[PET-OMat-S (machine-learned potential)] Ge2 Sb3 Sc1 Se8 (space group C222): V/N = 26 Å3/atom
[HSEsol] Mg3S2Se (space group I-4m2): computed direct band gap = 3.909 eV
[DFT-r2SCAN] sodium lithium sulfide (Na5LiS6) (space group Amm2): E_f = -1.0 eV atom⁻¹
[DFT (LDA)] cadmium titanium oxide (CdTiO3) (space group Imma), cell parameters taken from ZnTiO3: electron band mass = 0.64 m_e
[HSE06@PBE] CdHgS2 (space group P3m1), +1.6% biaxial strain in the (10-10) plane: computed bandgap = 1.0 eV
[DFT-r2SCAN] K1 S2 Sb1 (space group C2/c), applied [001]–[010] shear of +3.38%: directionally averaged hole effective mass (harmonic mean) = 0.912 m_e, total energy per atom referenced to zero strain = 0.583 meV atom⁻¹, tangential stress = 0.186 GPa
[DFT (LDA)] Nb7Co6 μ phase: density of states within about 0.4 eV of the Fermi energy = 1.127 states/eV per atom
[rev-vdW-DF2] tungsten molybdenum sulfide (WMoS4) (space group P-3m1): a-axis length = 3.169 angstrom, c lattice constant = 24.74 angstrom, mass per unit volume = 6.300 g/cm^3, mean distance to the closest neighbouring atom = 2.413 angstrom